AlBiCu [#186] / hybrid DFT (HSE06) / calculated band gap 0.00 eV